Task: estimate the r²SCAN+rVV10//rev-vdW-DF2 result for the reaction Ru(acac)2(CO)* → Ru(acac)(CO)* + acac* on Ru(10-15) (acac: acetylacetonate) (remark: the same calculation in rev-vdW-DF2 missed its lab check; the barrier may be too low, as DFT didn't follow the whole path).
Answer: transition-state energy relative to the adsorbed reactant 0.40 eV

Task: estimate the rev-vdW-DF2 result for the reaction cyclo[C(CCH3)CHCHCHCH]* → cyclo[C(CCH2)CHCHCHCH]* + H* on Co/Si-terminated CoSi2(110) (remark: this method missed its lab check; the surface itself rearranges).
Answer: transition-state energy relative to the adsorbed reactant 0.85 eV

Task: estimate the rev-vdW-DF2 result for the reaction Ir(MeCp)(cod)* → Ir(cod)* + (MeCp)* on Ir(111) precovered with 3.7 NH per nm² (1.61 nm² cell, cod: 1,5-cyclooctadiene) (remark: this method missed its lab check on clean surfaces' barriers; the layer has a lower arrangement that the search missed; the barrier may be too high, as the path starts above the reactants' lowest state; the search may have missed a lower arrangement of the layer; the saddle is mainly another motion than the bond's breaking).
Answer: transition-state energy relative to the adsorbed reactant 1.53 eV and saddle-point energy with respect to the gaseous reactant 0.46 eV

Q: What does rev-vdW-DF2 give for HCOOH* dissociation into COOH* + H* on the Rh(111) surface at an acac coverage of 1.9 nm⁻² (1.57 nm² cell, acac: acetylacetonate) (remark: this method missed its lab check on clean surfaces' barriers)?
A: The transition-state energy relative to the adsorbed reactant is 0.39 eV and the ETS − E(separately adsorbed products) is 1.18 eV.

Q: What does RPBE//rev-vdW-DF2 give for MoO₂Br₂(a) → MoO₂Br(a) + Br(a) on the Mo(321) surface with a preadsorbed hydrogen density of 10.8 atoms/nm² (A = 1.11 nm²) (remark: it may split as it lands; a ligand has nearly left the adsorbed molecule; the layer rearranges into a higher form than its reference, and a lower one may exist)?
A: The transition-state energy relative to the adsorbed reactant is 0.17 eV.

Q: What does RPBE//rev-vdW-DF2 give for the reaction Ni(iPr-dad)2* → Ni(iPr-dad)* + iPr-dad* on Al-terminated NiAl(100) (iPr-dad: 1,4-diisopropyl-1,4-diazabutadiene) (remark: the path may rise further; only an estimate, as no saddle converged)?
A: The transition-state energy relative to the adsorbed reactant is 0.17 eV and the saddle-point energy with respect to the gaseous reactant is 0.17 eV.